Calculated properties

Calculations on TaW₂ (space group Fmmm) ((001)-plane biaxial strain: +2.4%) with r2SCAN+SOC yield an electronic DOS in a window of about ±0.2 eV centered on the Fermi energy of 0.470 states/eV per atom, a ⟨vF⟩ of 6.900 10⁵ m/s, a strain energy of 22.63 meV per atom and an average in-plane normal stress (+ tensile, − compressive) of 8.637 GPa.
With r2SCAN+rVV10, we obtain for CaSiN₂ (space group P-6m2) an electronic DOS in a window of about ±0.2 eV centered on the Fermi energy of 0.747 states/eV per atom and a ⟨vF⟩ of 3.232 10⁵ m/s.
In the lab, SrRuO3 (perovskite, Pnma) at ambient pressure shows an ordered moment of 1.4 μB (for Ru, neutron diffraction). With DFT-PBE, we obtain for cubic SrRuO₃ (at 10 gigapascals) an electronic DOS in a window of about ±0.2 eV centered on the Fermi energy of 0.520 states/eV per atom, a spin polarisation of the electronic states near the Fermi level of 4.44 % and a max. atomic spin moment ms of 1.041 μ_B.
Calculations on Ti₃HfCN₃ (space group Amm2) ((100)-plane biaxial strain: +2.25%) with WC yield an electronic DOS in a window of about ±0.2 eV centered on the Fermi energy of 0.377 states/eV per atom.
Calculations on Sc₂Ta₂GaAs (space group F222) ((010)-plane biaxial strain: +1.6%) with DFT (LDA) (remark: doubtful) yield an electronic DOS in a window of about ±0.2 eV centered on the Fermi energy of 0.422 states/eV per atom.
Calculations on RuCu (space group P4/mmm) with PW91 yield an electronic DOS in a window of about ±0.2 eV centered on the Fermi energy of 1.378 states/eV per atom and a ⟨vF⟩ of 3.730 10⁵ m/s.
With vdW-DF-cx, we obtain for TiSi₂ (space group Fm-3m) an electronic DOS in a window of about ±0.2 eV centered on the Fermi energy of 1.137 states/eV per atom, a ⟨vF⟩ of 3.548 10⁵ m/s and a max. atomic spin moment ms of 0.000 μ_B.
With r2SCAN+rVV10, we obtain for HfNb₂TiC₄ (space group C2/m) (biaxially strained by -1.5% in the (100) plane, cell otherwise fixed) an electronic DOS in a window of about ±0.2 eV centered on the Fermi energy of 0.303 states/eV per atom.
With DFT-PBE, we obtain for NbW₂ (space group Fmmm) an electronic DOS in a window of about ±0.2 eV centered on the Fermi energy of 0.454 states/eV per atom and a ⟨vF⟩ of 8.013 10⁵ m/s.
With DFT-PBEsol, we obtain for a 2D slab of ZrSnSe₄ (uniaxially strained in-plane by +1%, normal to a shortest lattice vector) an electronic DOS in a window of about ±0.2 eV centered on the Fermi energy of 0.197 states/eV per atom, a strain energy of 0.583 meV per atom and a uniaxial stress (tension positive) of 0.508 N/m.
Calculations on Li₃Ag₃Sn₂ (space group Pmm2) (biaxially strained by +2% in the (001) plane, cell otherwise fixed) with DFT-PBEsol yield an electronic DOS in a window of about ±0.2 eV centered on the Fermi energy of 0.255 states/eV per atom, a strain energy of 5.271 meV per atom and an average in-plane normal stress (+ tensile, − compressive) of 2.570 GPa.
Calculations on V₃S₂ (space group R32) with WC yield an electronic DOS in a window of about ±0.2 eV centered on the Fermi energy of 1.224 states/eV per atom.
With revPBE, we obtain for Mo₂Ru (space group Fm-3m) (at 3 gigapascals) an electronic DOS in a window of about ±0.2 eV centered on the Fermi energy of 1.074 states/eV per atom and a ⟨vF⟩ of 4.440 10⁵ m/s.
Calculations on MgZn5P (space group P4/mmm) with DFT-PBE yield an electronic DOS in a window of about ±0.2 eV centered on the Fermi energy of 0.265 states/eV per atom.
With vdW-DF, we obtain for ThCr2Si2-type BaPd2As2 (space group I4/mmm) an electronic DOS in a window of about ±0.2 eV centered on the Fermi energy of 0.485 states/eV per atom.
With rev-vdW-DF2, we obtain for Hf3ZrCN3 (space group Pm) (+1.6% uniaxial strain along [100]) an electronic DOS in a window of about ±0.2 eV centered on the Fermi energy of 0.266 states/eV per atom.
Calculations on GeMoCSn (space group Pmm2) with DFT-PBEsol yield an electronic DOS in a window of about ±0.2 eV centered on the Fermi energy of 0.503 states/eV per atom and a ⟨vF⟩ of 4.732 10⁵ m/s.
Calculations on D022 NbGa₃ with DFT-r2SCAN yield an electronic DOS in a window of about ±0.2 eV centered on the Fermi energy of 0.138 states/eV per atom.
Calculations on MgFeO₃ (space group R-3) (uniaxial strain ε = +2% along [0001]) with LDA+U yield an electronic DOS in a window of about ±0.2 eV centered on the Fermi energy of 0.326 states/eV per atom, a spin polarisation of the electronic states near the Fermi level of 100 % and a max. atomic spin moment ms of 3.600 μ_B.
With DFT-PBEsol, we obtain for FeCoNi (space group P3m1) (+3% uniaxial strain along [0001]) an electronic DOS in a window of about ±0.2 eV centered on the Fermi energy of 1.200 states/eV per atom, a ⟨vF⟩ of 2.586 10⁵ m/s, a spin polarisation of the electronic states near the Fermi level of -61.56 %, a max. atomic spin moment ms of 2.370 μ_B, a strain energy of 9.350 meV per atom and a σ (uniaxial, tension positive) of 9.810 GPa.
Calculations on ordered Sn₀.₅Ge₀.₅ (space group P3m1) ((0001)-plane biaxial strain: +1.2%) with DFT-PBEsol yield an electronic DOS in a window of about ±0.2 eV centered on the Fermi energy of 0.106 states/eV per atom, a strain energy of 2.353 meV per atom and an average in-plane normal stress (+ tensile, − compressive) of 1.261 GPa.
Calculations on FeCo₃ (space group P4/mmm) ((100)-plane biaxial strain: -1%) with AM05 yield an electronic DOS in a window of about ±0.2 eV centered on the Fermi energy of 1.104 states/eV per atom, a ⟨vF⟩ of 3.004 10⁵ m/s, a spin polarisation of the electronic states near the Fermi level of -68.58 % and a max. atomic spin moment ms of 2.555 μ_B.
Calculations on AuScO₂ (space group P4/mmm) (using the AuAlO₂ cell parameters) with r2SCAN+D3(BJ) yield an electronic DOS in a window of about ±0.2 eV centered on the Fermi energy of 0.493 states/eV per atom and a ⟨vF⟩ of 2.260 10⁵ m/s.
Calculations on SnSi₂ (space group I4/mmm) with DFT-r2SCAN yield an electronic DOS in a window of about ±0.2 eV centered on the Fermi energy of 0.430 states/eV per atom and a ⟨vF⟩ of 13.22 10⁵ m/s.